DFT results

Task: estimate the r2SCAN result for W₂MoGeC₄ (P3m1, No. 156) (biaxially strained by +1% in the (112̄0) plane, cell otherwise fixed).
Answer: lowest optical phonon at the zone centre (negative if imaginary) 59.27 cm⁻¹